Simulation summary

[r2SCAN meta-GGA] Cu2 Hg1 Se4 Si1 (space group Pmn2_1, No. 31): density = 6.19 g/cc, E_hull (compound itself excluded from the hull) = -3 meV per atom, cohesive energy = 3.23 eV atom⁻¹; vs expt.: density 6.248 g/cm³ (wurtz-stannite, 300 K, X-ray)
[GGA-PBEsol] H8 Li6 Rh1 (space group Fm-3m, No. 225): density = 2.00 g/cc, E_hull (compound itself excluded from the hull) = 14 meV per atom, density of states at the Fermi energy = 0.09 per eV per atom
[r2SCAN meta-GGA] Cs1 F4 Mo1 (space group P2_1/c, No. 14): density = 4.55 g/cc, E_hull (compound itself excluded from the hull) = 29 meV per atom, cohesive energy = 4.43 eV atom⁻¹
[r2SCAN meta-GGA] orthorhombic ZnSiO3 pyroxene: density = 4.24 g/cc, E_hull (compound itself excluded from the hull) = 29 meV per atom, cohesive energy = 5.39 eV atom⁻¹; vs expt.: ZnSiO3 (ilmenite, R-3): density 5.253 g/cm³ (X-ray density, powder X-ray diffraction)
[r2SCAN meta-GGA] delafossite AgCrO2: density = 6.70 g/cc, E_hull (compound itself excluded from the hull) = -30 meV per atom, cohesive energy = 4.68 eV atom⁻¹; vs expt.: density 6850 kg/m³
[r2SCAN meta-GGA] Al3 N1 Zr5 (space group P6_3/mcm, No. 193): density = 5.53 g/cc, E_hull (compound itself excluded from the hull) = 52 meV per atom, cohesive energy = 5.69 eV atom⁻¹, density of states at the Fermi energy = 0.62 per eV per atom
[r2SCAN+rVV10] Cd1 Cs1 In1 Sb2 (space group P3m1, No. 156): density = 5.55 g/cc, cohesive energy = 2.47 eV atom⁻¹, density of states at the Fermi energy = 0.07 per eV per atom
[r2SCAN meta-GGA] O7 Y2 Zr2 (space group P-1, No. 2): density = 5.37 g/cc, E_hull (compound itself excluded from the hull) = 51 meV per atom, cohesive energy = 7.37 eV atom⁻¹